{"compound": "additional Br atom in a-W₂N", "system": "in one cell, at the most stable site, with nearby atoms W 2.59, W 2.59, N 2.84, N 2.90, N 2.95, N 2.96, W 2.97 Å away, without zero-point energy", "method": "r²SCAN", "remark": "not checked against measurements; the glass itself settled at a site, which makes this unsure; a most stable site has a host atom moved to another place, and a lower one may have been missed; a learned potential made the glass", "solution energy per atom at the most stable site relative to Br₂ gas [eV]": 1.14}
{"compound": "tetragonal Hf1 O4 Si1", "space_group": "I4₁/amd", "system": "Cu at the Si position", "method": "DD-RSH-CAM", "remark": "this method missed its lab check on levels", "ZPL position for electron capture by a center of charge -1 [eV]": 5.45, "dFC (electron capture, initial charge state -1) [eV]": 1.25, "average phonon energy for electron capture in charge state -1 [meV]": 95, "HR factor S, lower limit (e⁻ capture, charge state -1)": 13.2, "configuration-coordinate crossing-point barrier for electron capture by the -1 charge state [eV]": 3.54, "vertical emission energy for radiative electron capture by the -1 state [eV]": 4.20}
{"compound": "amorphous indium-zinc oxide (1:3 In:Zn)", "system": "O atom (bonded to 2 In and 2 Zn; 3.87 Å from the defect) at an O vacancy (charge 0; the missing O was bonded to 1 In and 3 Zn; nearest metals Zn at 1.8 Å, Zn at 1.9 Å, In at 2.2 Å, Zn at 2.8 Å and Zn at 3.4 Å)", "method": "HSE06 on r2SCAN geometries", "remark": "such values missed their lab check; a learned potential made the glass", "oxygen-17 quadrupolar coupling C_Q [MHz]": 1.53}
{"compound": "amorphous Ga-Zn oxide (Ga:Zn = 1:5)", "system": "O atom (bonded to 1 Ga and 3 Zn; 3.45 Å from the defect) at an O vacancy holding one H (charge -1; as H on metal; the missing O was bonded to 4 Zn; nearest metals Zn at 1.6 Å, Zn at 1.8 Å, Zn at 2.1 Å, Zn at 2.3 Å and Zn at 3.1 Å)", "method": "LAK on r2SCAN geometries", "remark": "such values missed their lab check; a learned potential made the glass; it may ionize in a larger cell; metals trap two of the electrons, and in HSE06 such forms are almost never as stable as charge +1", "oxygen-17 quadrupolar coupling C_Q [MHz]": 3.18}